Relaxed structures from a DFT study of B substituting for Si at the coincidence interface of tetragonal MoSi2(110) with Ru(0001)

They can include metastable forms and reference structures, such as a clean host or a free molecule. Learned potentials proposed many of the starting structures, and made any amorphous part.

A slab (BMo42Ru76Si83), relaxed in r2SCAN with the first 40 atoms held:
202
Lattice="11.2827 3.9183 0 2.2264 11.755 0 0 0 32.8" pbc="T T F"
Ru 11.174 4.045 12.641
Ru 4.517 6.763 12.632
Ru 7.718 11.385 12.621
Ru 8.414 4.146 12.697
Ru 5.794 4.339 12.726
Ru 3.049 4.601 12.699
Ru 10.044 6.391 12.733
Ru 10.327 11.201 12.713
Ru 9.198 13.716 12.724
Ru 4.152 2.087 12.823
Ru 1.459 2.294 12.751
Ru 1.868 7.049 12.75
Ru 11.603 8.72 12.773
Ru 8.821 8.961 12.766
Ru 7.291 6.722 12.864
Ru 6.128 9.218 12.923
Ru 3.401 9.275 12.852
Ru 4.854 11.588 12.882
Ru 11.992 13.379 12.906
Si 9.343 4.796 14.847
Si 4.746 4.825 14.857
Si 2.537 6.048 14.893
Si 11.501 6.079 14.883
Si 4.74 10 14.894
Si 9.266 10.03 14.899
Si 9.257 12.56 14.854
Si 2.491 0.957 14.975
Mo 2.497 3.477 15.039
Mo 4.809 7.426 15.013
Si 2.464 8.647 14.961
Si 7.117 8.63 14.982
Mo 2.495 11.251 15.018
Mo 6.958 11.342 15.02
Mo 11.532 11.267 15.026
Si 4.84 2.19 15.078
Mo 7.038 3.479 15.077
Si 7.064 5.976 15.079
Mo 9.29 7.379 15.06
Si 11.446 14.008 15.076
Si 11.501 8.676 15.174
B 6.193 10.697 5.291
Ru 7.592 9.78 6.433
Ru 4.721 9.964 6.419
Ru 6.357 12.353 6.435
Ru 1.34 0.752 6.505
Ru 5.643 2.796 6.51
Ru 2.9 2.999 6.508
Ru 9.924 4.861 6.52
Ru 7.191 5.084 6.51
Ru 4.452 5.264 6.521
Ru 1.714 5.475 6.504
Ru 11.46 7.12 6.509
Ru 8.706 7.324 6.513
Ru 5.982 7.506 6.506
Ru 3.261 7.74 6.514
Ru 10.268 9.61 6.51
Ru 2.053 10.23 6.515
Ru 11.797 11.876 6.508
Ru 9.112 12.094 6.513
Ru 10.6 14.333 6.508
Ru 1.48 2.314 8.542
Ru 11.23 3.953 8.539
Ru 8.477 4.164 8.547
Ru 5.777 4.368 8.545
Ru 3 4.573 8.529
Ru 10.026 6.456 8.533
Ru 7.296 6.659 8.55
Ru 4.566 6.861 8.536
Ru 1.828 7.056 8.543
Ru 11.57 8.71 8.529
Ru 6.091 9.123 8.523
Ru 10.392 11.169 8.528
Ru 7.631 11.386 8.518
Ru 4.91 11.584 8.519
Ru 11.921 13.454 8.547
Ru 9.18 13.674 8.543
Ru 4.209 2.122 8.575
Ru 8.852 8.9 8.575
Ru 3.349 9.329 8.572
Ru 1.387 0.716 10.643
Ru 2.894 3.001 10.637
Ru 9.897 4.867 10.58
Ru 4.45 5.244 10.569
Ru 3.262 7.765 10.643
Ru 7.503 9.793 10.636
Ru 4.79 10.017 10.645
Ru 11.797 11.869 10.639
Ru 9.085 12.089 10.569
Ru 5.616 2.781 10.668
Ru 7.182 5.119 10.668
Ru 1.714 5.49 10.666
Ru 11.462 7.129 10.671
Ru 8.716 7.336 10.653
Ru 5.988 7.556 10.666
Ru 10.259 9.598 10.678
Ru 2.059 10.218 10.682
Ru 6.324 12.278 10.655
Ru 10.641 14.311 10.665
Si 3.643 4.12 17.244
Si 8.168 4.117 17.25
Si 3.655 6.744 17.221
Mo 3.637 9.338 17.249
Si 5.88 10.653 17.228
Si 10.405 10.654 17.245
Si 3.611 11.945 17.233
Si 12.651 11.95 17.249
Si 8.122 11.956 17.229
Mo 3.639 1.513 17.256
Si 1.383 2.815 17.253
Si 5.926 2.827 17.281
Mo 1.395 5.432 17.264
Mo 5.894 5.433 17.269
Mo 10.425 5.419 17.271
Si 8.168 6.734 17.268
Si 5.895 8.041 17.251
Si 10.382 8.026 17.302
Mo 8.139 9.358 17.254
Mo 10.394 13.243 17.261
Si 12.667 14.566 17.26
Si 4.766 2.154 19.517
Mo 2.519 3.469 19.518
Mo 7.039 3.464 19.521
Si 4.783 4.782 19.525
Si 9.302 4.777 19.517
Si 2.509 6.079 19.53
Si 7.015 6.073 19.52
Si 11.535 6.069 19.512
Mo 4.766 7.385 19.518
Mo 9.279 7.388 19.526
Si 2.519 8.695 19.512
Si 7.027 8.702 19.514
Si 11.553 8.7 19.522
Si 4.749 9.99 19.511
Si 9.261 9.995 19.522
Mo 2.498 11.301 19.517
Mo 7.012 11.305 19.516
Mo 11.531 11.301 19.522
Si 4.759 12.613 19.518
Si 9.277 12.612 19.521
Si 11.513 13.903 19.512
Mo 3.652 1.511 21.773
Si 1.397 2.819 21.777
Si 5.918 2.818 21.781
Si 3.64 4.12 21.779
Si 8.158 4.117 21.784
Mo 1.379 5.426 21.771
Mo 5.909 5.418 21.775
Mo 10.42 5.423 21.77
Si 3.651 6.74 21.805
Si 8.157 6.734 21.795
Si 5.884 8.033 21.777
Si 10.402 8.034 21.782
Mo 8.141 9.341 21.785
Mo 3.63 9.352 21.772
Si 5.891 10.653 21.788
Si 10.408 10.653 21.786
Si 3.621 11.947 21.781
Si 8.132 11.952 21.781
Si 12.652 11.952 21.781
Mo 10.397 13.261 21.776
Si 12.661 14.57 21.779
Mo 2.516 3.472 24.015
Mo 7.043 3.468 24.024
Mo 4.734 7.367 23.979
Mo 9.297 7.37 24.018
Mo 2.507 11.297 24.018
Mo 7.013 11.326 24.021
Mo 11.517 11.3 24.026
Si 4.772 2.167 24.055
Si 4.796 4.794 24.069
Si 9.311 4.773 24.058
Si 2.49 6.073 24.061
Si 7.002 6.102 24.096
Si 11.537 6.066 24.051
Si 2.531 8.697 24.068
Si 7.013 8.687 24.094
Si 11.54 8.697 24.055
Si 4.77 9.961 24.092
Si 9.238 9.977 24.073
Si 4.77 12.623 24.058
Si 9.282 12.62 24.07
Si 11.516 13.9 24.064
Mo 3.663 1.559 26.209
Mo 1.351 5.431 26.206
Mo 10.453 5.386 26.207
Mo 5.926 5.464 26.242
Mo 3.682 9.341 26.237
Mo 8.104 9.317 26.227
Mo 10.402 13.257 26.224
Si 1.416 2.838 26.273
Si 5.935 2.904 26.283
Si 8.169 4.106 26.28
Si 3.604 4.152 26.278
Si 3.657 6.748 26.263
Si 8.226 6.707 26.321
Si 10.374 7.99 26.295
Si 10.366 10.626 26.274
Si 5.911 10.725 26.326
Si 3.642 11.949 26.273
Si 12.643 11.929 26.278
Si 8.103 11.952 26.291
Si 12.745 14.537 26.277
